Q: What does r²SCAN+SOC give for Ir₄Al [I4/m, No. 87]?
A: The formation energy is -0.32 eV per atom.

Q: What does r²SCAN+D3(BJ) give for an ultrathin sheet of InGa₂Te₂Se [Cm, No. 8] (layer count 1)?
A: The electron affinity is 3.57 eV.

Task: estimate the r²SCAN+rVV10 result for a substitutional arsenic impurity at the tellurium site in Cd₄MnSe₄Te [I4̄, No. 82] (substitution level 1/4).
Answer: net spin moment of the cell 19 μB and largest spin moment on one atom 4.395 μB

Task: estimate the MACE-MPA-0 (machine-learned potential) result for the (001) facet of Nb₆Mo₅Ru [Immm, No. 71] (film 20.3 angstroms in thickness).
Answer: surface energy 2.60 J/m²

Q: What does r2SCAN give for the (010) facet of Ca₂AgCu₂ [C2/c, No. 15] (film 11.1 angstroms in thickness)?
A: The surface energy is 0.84 J/m².

Q: What does LAK give for KAg3ZrSeS3 [R3m]?
A: The formation energy is -0.99 eV per atom.

Task: estimate the r2SCAN result for the (110) surface of RuRh2NiAl4 [P4mm] (4.2 Å film).
Answer: density of states within about 0.2 eV of the Fermi level 0.621 states/eV per atom

Task: estimate the HSE06 result for the (101̄0) facet of CsMnBr₃ [P6₃/mmc, No. 194] (film 13.1 angstroms in thickness) (remark: not the ground state).
Answer: magnetic moment 1.00 μB per atom